{"compound": "CH2CCH2* + O* → CH2CCH* + OH* on Ru(0001)", "method": "harmonic transition-state theory on optB88-vdW//rev-vdW-DF2", "remark": "the same calculation in rev-vdW-DF2 missed its lab check on barriers", "log10 of the forward rate constant in s⁻¹ (200 °C, per site at unit coverages)": -1.8, "log10 of the forward rate constant in s⁻¹ (300 °C, per site at unit coverages)": 0.8, "log10 of the forward rate constant in s⁻¹ (400 °C, per site at unit coverages)": 2.6, "log10 of the backward rate constant in s⁻¹ (300 °C, per site at unit coverages)": 3.0}
{"compound": "elementary step CHC* + * → CH* + C* on Mo(321)", "method": "harmonic transition-state theory on optB88-vdW//rev-vdW-DF2", "remark": "the same calculation in rev-vdW-DF2 missed its lab check on barriers", "log10 of the forward rate constant in s⁻¹ (200 °C)": -0.7, "log10 of the forward rate constant in s⁻¹ (300 °C)": 1.8, "log10 of the forward rate constant in s⁻¹ (400 °C)": 3.5, "log10 of the backward rate constant in s⁻¹ (300 °C, per site at unit coverages)": 3.4}
{"compound": "decomposition of adsorbed CF3C(O)2CHC(CF3)O to adsorbed CHC(CF3)O and adsorbed CF3C(O)O on the Rh(111) surface", "method": "harmonic transition-state theory on rev-vdW-DF2", "remark": "this method missed its lab check on barriers", "log10 of the forward rate constant in s⁻¹ (200 °C)": 9.6, "log10 of the forward rate constant in s⁻¹ (300 °C)": 10.3, "log10 of the forward rate constant in s⁻¹ (400 °C)": 10.8, "log10 of the backward rate constant in s⁻¹ (300 °C, per site at unit coverages)": 0.3}
{"compound": "the reaction CCC* → C2* + C* on Si-terminated tetragonal WSi2(112)", "method": "harmonic transition-state theory on RPBE//rev-vdW-DF2", "remark": "the surface itself rearranges", "log10 of the forward rate constant in s⁻¹ (200 °C)": -7.3, "log10 of the forward rate constant in s⁻¹ (300 °C)": -3.8, "log10 of the forward rate constant in s⁻¹ (400 °C)": -1.2, "log10 of the backward rate constant in s⁻¹ (300 °C, per site at unit coverages)": 4.2}